| crystal | system | functional | remark | energetically favored charge state with the Fermi level at the top of the valence band of amorphous InGaZn4O7 [e] | thermodynamically stable charge state for E_F at the a-InGaZn4O7 CBM [e] |
|---|---|---|---|---|---|
| near-interface Ga_Hf in an a-HfO2/a-InGaZn4O7 stack | 7-coordinated site (all O) in amorphous HfO2, 1.0 Å away from interface 1 | HISS | one site in one model; shallow levels aren't counted; includes a wider rearrangement of the stack | 1 | -1 |